DFT results

DFT (r2SCAN) run on CaTe3O8 (C2/c) finished: largest principal value of the r2SCAN BTE lattice thermal conductivity tensor at 300 K = 5.80 W/(m K)
r²SCANh, of the electrons alone, at long wavelengths run on Bi3AlO6 (Cmc21) finished: linear birefringence = 0.077, refractive index = 2.239
DFT (r2SCAN) run on ScTaC2 (R-3m) finished: V/N = 11.7 Å3/atom
DFT (r2SCAN) run on La2IrCu3 (Fmmm) finished: net spin moment = 0.00 Bohr magnetons per atom
DFT (r2SCAN) run on Li4Sc2O5 (Cmmm) finished: largest principal value of the r2SCAN BTE lattice thermal conductivity tensor at 300 K = 6.74 W/(m K)
r²SCAN+rVV10, with independent particles run on Sn3Te2Se (P-3m1) finished: thin-film extinction coefficient (k) at λ = 248 nm = 1.99, optical constant n of the film at a wavelength of 248 nm = 0.67
AMSET, without screening, in r²SCAN with spin-orbit coupling run on PbHfS3 (Pnma), temperature: 300, carriers: electrons, doping: 19 finished: μn at 300 K from AMSET = 20 cm²/(V s), AMSET-predicted Seebeck coefficient α at 300 K for 10¹⁹ cm⁻³ electron doping = -321 μV/K, AMSET power factor at 300 K and optimal electron doping = 5.9 μW/(cm K²)
DFT-PBEsol run on Bi2Si3O9 (P63/m), temperature: 300 finished: phonon thermal conductivity κph in the best heat-conducting direction at 300 K (Boltzmann transport, PBEsol functional) = 2.37 W/(m K), average κL at 300 K without isotope scattering (PBEsol, phonon BTE) = 2.34 W/(m K), 4ph share of the total scattering rate of heat-carrying phonons in a PBEsol phonon BTE calculation at 300 K = 14.2 %, phonon mean free path at 50% cumulative lattice thermal conductivity at 300 K (BTE, PBEsol) = 44.0 nm, a-axis lattice thermal conductivity at 300 K (BTE, PBEsol) = 2.37 W/(m K), κL along b at 300 K (BTE, PBEsol) = 2.37 W/(m K)
r²SCAN+U run on Gd2ZnTiO6 (P21/c) finished: net spin moment = 0.00 Bohr magnetons per atom
DFT (r2SCAN) run on BaZn2(PO4)2 (P21/c) finished: compression modulus = 62 GPa
DFT (r2SCAN) run on ordered PtIn0.5Ga0.5 (Pmmn) finished: formation enthalpy = -0.68 eV atom⁻¹
G0W0 from r²SCAN, with spin-orbit coupling where it matters, at 300 K run on Cd3Te2Se (Imm2), start: r²SCAN, carriers: holes finished: m*_DOS (holes, G0W0) = 0.47 m_e